Calculated properties

r2SCAN on HSE06 geometries gives a zirconium–zirconium defect pair (Zr_{Hf}–Zr_{Hf}) in m-HfO2 (charge -1, spin 1/2, about C1 symmetry, nucleus: O with 2 Hf at 2.00 to 2.10 Å and 1 Zr at 2.09 Å, 2.09 Å from the atom with the most spin) a quadrupole coupling eQVzz/h of ¹⁷O of 0.81 MHz and a net spin on the atom (in its Voronoi cell) of 0.050 electrons.